Crystal & Symmetry & Case & Theory & Calculated band gap [eV] \\
\hline
VCoGe & P63/mmc & -1.6% biaxial strain in the (0001) plane & HSE06 & 0.00 \\
Al$_4$AsBi$_3$ & R3m & - & r2SCAN & 0.00 \\